Computed values

With rev-vdW-DF2, we obtain for Mo3ReSe8 (Pmm2) a ΔH_f of -0.54 eV per atom.
Calculations on Ga6O (R-3m) with MACE-MPA-0 (machine-learned potential) yield a mean atomic volume of 21.2 Å³/atom.
Calculations on CdZnSSe (Pmm2) (at 0.5 GPa) with PBE+D3(BJ) yield a conduction-band effective mass of 0.11 m_e.
With PBE0@PBE, we obtain for CdZn3S2Te2 (Cmm2) (P2 order) a theoretical band gap of 2.33 eV.
With PET-OMat-S (machine-learned potential), we obtain for Cu2ZnGeTe4 (I-42m) a mean atomic volume of 28.0 Å³/atom.
Calculations on omega-titanium (+0.8% biaxial strain parallel to (11-20)) with PBEsol yield an electronic DOS in a window of about ±0.2 eV centered on the Fermi energy of 0.983 states/eV per atom, a strain energy per atom of 1.473 meV/atom and an average in-plane normal stress (+ tensile, − compressive) of 1.853 GPa.
With PBE, we obtain for FeCoPtNi (Pmmm) (-0.8% biaxial strain parallel to (001)) a longest center-to-vertex distance in the Pt coordination polyhedron of 2.616 Å and an ε_zz (z normal to the (001) plane) of 0.794 %.
Calculations on YAu2Tl (Fm-3m) with PBEsol yield a lowest optical phonon frequency at Γ (imaginary shown as negative) of 70.00 1/cm.